formula & space group & method & long-wavelength refractive index & high-frequency dielectric constant & n(589 nm) & long-wavelength birefringence & birefringence at 589 nm & direct absorption onset at α = 1 μm⁻¹ [eV] \\
\hline
GeSbTe3 & R-3 & r2SCAN shifted to the HSE06 gap with spin–orbit coupling & 4.63 & 21.4 & 4.49 & 0.398 & 0.086 & 0.38 \\
Np₂O₂Se & P3̄m1 & r2SCAN shifted to the HSE06 gap & 2.68 & 7.18 & 3.48 & 0.074 & 0.574 & 2.01 \\